formula	system	theory	remark	¹¹⁵In quadrupolar coupling constant C_Q [MHz]
InGaZnO₄ in a low-density amorphous state at 5.53 g/cm³	In atom (bonded to 6 O at 2.13 to 2.46 Å), quenched structure 1, no defects	r2SCAN with semicore states	such values missed their lab check, which had only other elements; a learned potential made the glass	-190